First-principles data

Task: estimate the optB88-vdW result for NbMn2 [P6_3/mmc].
Answer: spin contribution to the Nb magnetic moment 0.02 μ_B and spin contribution to the Mn magnetic moment 0.83 μ_B